Cu4 In1 Mn1 [#216]; HSE (remark: without LO-TO splitting); top optical phonon 303 cm-1
Ir1 Pt4 [#87]; SevenNet-l3i5 (machine-learned potential); elastic constant C44 91.05 GPa; Poisson's ratio (Hill average) 0.384; longitudinal speed of sound in a polycrystal 4.161 km/s; transverse speed of sound in a polycrystal 1.803 km/s; elastic Debye temperature 243.7 K
In1 V3 [#223], same cell size and shape as Ta3In; r²SCAN; density of states within about 0.2 eV of the Fermi level 1.278 states/eV per atom; spin polarisation near the Fermi level -11.03 %; largest spin moment on one atom 0.904 μB
PdAgO2 [C2/m]; GGA-PBEsol; volume 13.4 Å³/atom
Hg1 Mg1 Te3 Zn1 [#25]; r²SCAN; computed band gap 1.03 eV
Ge3 Sn1 Te4 [#156]; r²SCAN+rVV10 (remark: without LO-TO splitting); top optical phonon 206 cm-1
Ag1 F4 H2 K1 [#97]; vdW-DF2; elastic constant C33 66.65 GPa; elastic constant C44 8.56 GPa; Poisson's ratio (Hill average) 0.378; longitudinal speed of sound in a polycrystal 4.082 km/s; transverse speed of sound in a polycrystal 1.805 km/s; elastic Debye temperature 257.5 K
Ru3 Si2 W1 [#123]; MS0; density of states within about 0.4 eV of the Fermi level 0.378 states/eV per atom
Ag1 H4 Mo1 N1 Se4 [#82], same cell size and shape as AgH4MoNS4; rVV10; lowest optical phonon at the zone centre (negative if imaginary) -180.4 cm⁻¹
Hg1 O4 S1 [#31]; DD-r²SCANH; computed smallest direct gap 5.147 eV
Ca1 Co2 Si2 [#139], biaxial ε_∥ = -1.2%, (001) plane; LDA; volume 14.0 Å³/atom
Ni1 Pd3 Si8 [#221]; PET-OMat-S (machine-learned potential); volume 15.6 Å³/atom
Pt1 Ti2 [#139]; PET-OMat-S (machine-learned potential); bulk modulus 152 GPa
O6 Ta2 Zn1 [#136]; r²SCAN+D3(BJ); mean electronic relative permittivity 5.110; long-wavelength refractive index (mean over directions) 2.261; birefringence (extraordinary less ordinary index) 0.080
stannite Cu2HgSnSe4, [110] axis strained uniaxially by +1.5%; N12; lowest optical phonon at the zone centre (negative if imaginary) 38.49 cm⁻¹
Cu3 In3 Se8 Si1 [#81]; r²SCAN (remark: without LO-TO splitting); top optical phonon 413 cm-1
Cs2 K2 Mg4 P3 Sb1 [#107]; PET-OMat-S (machine-learned potential); bulk modulus 21 GPa
C3 Hf1 Ti1 W1 [#44]; AM05; density of states within about 0.2 eV of the Fermi level 0.297 states/eV per atom
Al4 In1 P3 Se3 [#25]; MACE-MPA-0 (machine-learned potential); lowest optical phonon at the zone centre (negative if imaginary) 36.46 cm⁻¹
Al2 Ga1 In2 P5 [#119], +1.5% shear deformation between [110] and [001]; GFN1-xTB (tight binding); energy relative to the unstrained cell 0.648 meV/atom; shear stress 0.599 GPa
K1 Na5 O2 S1 [#8]; r²SCAN (remark: doubtful); hole mass (harmonic mean over directions) 6.556 m_e
Hg1 S1 Se2 Te1 Zn3 [#6]; GGA-PBEsol; transverse speed of sound in a polycrystal 1.933 km/s; elastic Debye temperature 222.5 K
Al5 As1 N2 P2 [#119]; HISS; bulk modulus 127 GPa
PNO [I212121], +1.6% uniaxial strain along [100]; GGA-PBEsol; static permittivity 6.3